Simulation summary

HSE06 run on LaZr₂Ir₂(100) surface in #139, film thickness 4.5 Å finished: D(E) averaged from about 0.2 eV below to about 0.2 eV above E_F = 0.744 states/eV per atom
HSE12 run on Ag5Sn in Cmmm, (100) surface, 8.4 Å film finished: D(E) averaged from about 0.2 eV below to about 0.2 eV above E_F = 0.164 states/eV per atom
r²SCAN run on Ca₂PtAs₂, thin (001)-oriented layer, roughly 10 angstroms thick, using the ordered phase's crystallographic axes, outermost arsenic atoms replaced by phosphorus finished: D(E) averaged from about 0.2 eV below to about 0.2 eV above E_F = 0.572 states/eV per atom
r²SCAN+rVV10 run on CoMoAs₂(10-10) surface in #194, film thickness 5.9 Å finished: D(E) averaged from about 0.2 eV below to about 0.2 eV above E_F = 0.741 states/eV per atom
LDA run on UPtIn in #189 finished: D(E) averaged from about 0.2 eV below to about 0.2 eV above E_F = 2.320 states/eV per atom, spin polarisation near the Fermi level = 81.26 %, maximum atom-resolved spin moment = 1.885 Bohr magnetons
r²SCAN+rVV10 run on BaMnFeAs2 in I-4m2, (100) surface, 7.9 Å film finished: D(E) averaged from about 0.2 eV below to about 0.2 eV above E_F = 0.538 states/eV per atom, maximum atom-resolved spin moment = 3.893 Bohr magnetons
r²SCAN+SOC run on PtCuGa₄ in #123 finished: D(E) averaged from about 0.2 eV below to about 0.2 eV above E_F = 0.311 states/eV per atom
GGA-PBEsol run on Ba₂Rh₂Zn(11-20) surface in #166, film thickness 8.9 Å finished: D(E) averaged from about 0.2 eV below to about 0.2 eV above E_F = 0.656 states/eV per atom
rVV10 run on GeSeTe in #25 finished: D(E) averaged from about 0.2 eV below to about 0.2 eV above E_F = 0.360 states/eV per atom, mean carrier speed at the Fermi energy = 5.365 10⁵ m/s, arithmetic mean of the Voigt and Reuss shear moduli = 12.11 GPa, Young's modulus (Voigt–Reuss–Hill average) = 32.08 GPa, Poisson's ratio from the Hill-averaged bulk and shear moduli = 0.325
HSE06 run on PdAu₄Ag₄(110) surface in #139, film thickness 12.2 Å finished: D(E) averaged from about 0.2 eV below to about 0.2 eV above E_F = 0.208 states/eV per atom
N12 run on YRhSb(110) surface in #216, film thickness 4.6 Å finished: D(E) averaged from about 0.2 eV below to about 0.2 eV above E_F = 0.839 states/eV per atom
GGA-PBEsol run on CrIr₃(0001) surface in #194, film thickness 4.3 Å finished: D(E) averaged from about 0.2 eV below to about 0.2 eV above E_F = 1.266 states/eV per atom, maximum atom-resolved spin moment = 0.000 Bohr magnetons